We ran GGA-PBEsol on the (110) face of Heusler MnFe₂Si (5.8 Å thick film) (remark: doubtful) and found that its average DOS within approximately ±0.2 eV of the Fermi level is 1.176 states/eV per atom, its spin polarisation of the electronic states near the Fermi level is 43.00 % and its maximum site-projected spin moment is 2.487 μB.
We ran GGA-PBE on In3GaN4 [P-43m] and found that its density ρ is 6.571 g/cc, its avg. NN distance r_NN is 2.066 Å, its lattice parameter a is 4.916 Å, its Ga–neighbour distance averaged over the 4 closest atoms is 2.001 Å and its In–neighbour distance averaged over the 4 closest atoms is 2.175 Å.
We ran GGA-PBE on a neutral Cu interstitial in NiSb2O4 [P42/mbc] (28-atom cell) (remark: not the ground state) and found that its largest host-atom relaxation distance is 0.167 Å.
We ran GGA-PBEsol on the (11-20) face of LaTiAl₄ [#191] (8.9 Å thick film) and found that its average DOS within approximately ±0.2 eV of the Fermi level is 0.656 states/eV per atom.
When CdZn2S3 [I-4m2] is calculated with GGA-PBE, the volume per atom is 21.9 Å³ per atom.
We ran GGA-PBEsol on the (110) face of CoCuAl [#107] (6.0 Å thick film) and found that its surface energy σ is 2.03 J/m^2.
When the (001) face of diamond cubic elemental silicon (6.8 Å film with H-terminated surfaces) is calculated with SCAN, the electron affinity (EA) is 3.57 eV.
We ran HSE06 hybrid DFT on the (11-20) surface of Li5Cl3Br2 [R-3m] (3.6 Å film) and found that its ionisation energy is 7.51 eV.
We ran GGA-PBEsol on the (110) face of Co₃Ni [#123] (3.4 Å thick film) and found that its average DOS within approximately ±0.2 eV of the Fermi level is 1.251 states/eV per atom, its spin polarisation of the electronic states near the Fermi level is -66.19 % and its maximum site-projected spin moment is 1.809 μB.
When the (010) face of La₂PtAuAl₆ [#8] (8.7 Å thick film) is calculated with GGA-PBEsol, the surface energy σ is 1.44 J/m^2.
When a two-dimensional structure of SnGeS₄ [#88] (1 monolayer) is calculated with PBE+D3(BJ), the electron effective mass m* is 0.32 mₑ.
We ran rSCAN on O substituting for N (site 2 of 6) in ScAlN2 [P3m1] (1 in 18) and found that its net magnetic moment of the simulation cell (spin only) is 0.937 μB and its maximum site-projected spin moment is 0.080 μB.
We ran HSE06@PBE on the (10-10) face of wurtzite magnesium telluride (7.9 Å thick film) and found that its electron affinity (EA) is 3.04 eV.
We ran GGA-PBEsol on AgCu₂Sn [#31] and found that its enthalpy of formation is 0.02 eV/atom.
When the (010) face of Al₃InP₂Sb₂ [#8] (4.2 Å thick film) is calculated with GGA-PBEsol, the ionisation energy is 5.29 eV.
We ran GGA-PBEsol on a (311) film of Rh (about 11 Å thick) and found that its lattice parameter a is 2.673 Å, its unit-cell edge length b is 8.866 Å, its avg. NN distance r_NN is 2.613 Å and its out-of-plane distance between the outermost atoms is 9.970 Å.
When W3MoSe4Te3S [Pm] is calculated with GGA-PBEsol, the calculated E_g is 0.59 eV.
When a two-dimensional structure of VOClBr [#44] (2-layer slab) is calculated with PBE+D3(BJ), the avg. NN distance r_NN is 2.134 Å, the out-of-plane distance between the outermost atoms is 9.625 Å and the mean layer spacing is 6.180 Å.
We ran WC on the (10-10) surface of NiAs-type NiTe [P63/mmc] (10.3 Å film) and found that its work function is 4.59 eV.
When NaSnBi₂ [#123] is calculated with revTPSS (remark: doubtful: the cell and its end members may not have kept one structure), the ΔH_mix relative to NaSn₃ (Pm-3m) and NaBi₃ (Pm-3m) is -7.643 meV atom⁻¹.
We ran PBE+D3(BJ) on the neutral Va_Mo defect in WMoS₂Se₂ [#187] (simulation box of 24 atoms) (remark: doubtful: the moment doesn't fit the electron count, so bands are partly filled on this k-mesh) and found that its net magnetic moment of the simulation cell (spin only) is 1.811 μB and its maximum site-projected spin moment is 0.253 μB.
When a two-dimensional structure of Ga₃P₃H₂ [#160] (1 monolayer) is calculated with DFT-LDA (remark: doubtful), the ionisation energy is 3.65 eV.
We ran PBE+D3(BJ) on a two-dimensional structure of GeAsSe [#52] (2-layer slab) and found that its hole effective mass (harmonic mean over directions) is 0.985 mₑ.
We ran DFT-LDA on the (110) face of half-Heusler LuPtBi [#216] (11.5 Å thick film) and found that its surface energy σ is 1.30 J/m^2.